Simulation summary

| formula | symmetry | system | functional | remark | result |
|---|---|---|---|---|---|
| PdSi2P3 | Imm2 | neutral P vacancy (next to 1 Pd and 3 Si), 30-atom cell | DFT (PBEsol) | doubtful: the average over energy may be far from the value at the Fermi level itself, and can even change the other way | density of states within about 0.4 eV of the Fermi level 0.236 states/eV per atom |
| Ba2InReO6 | Fm-3m | mercury substitutional on indium, substituted fraction x = 1/4 | r2SCAN meta-GGA | - | density of states within about 0.4 eV of the Fermi level 0.283 states/eV per atom; spin polarisation near the Fermi level 97.95 %; net spin moment of the cell 6.997 μB; largest spin moment on one atom 1.770 μB |
| Rh5Sn | Cmmm | - | r2SCAN+D3(BJ)-ATM | - | density of states within about 0.4 eV of the Fermi level 1.104 states/eV per atom |
| LaYGa2 | P4/mmm | Cd substituting for Ga, 1 in 16 | DFT (PBEsol) | - | density of states within about 0.4 eV of the Fermi level 0.608 states/eV per atom |